crystal & space group & theory & mean spin splitting at the Fermi level in r2SCAN [meV] \\
\hline
TlAu$_3$Ge & P4mm & r2SCAN with spin-orbit coupling & 140 \\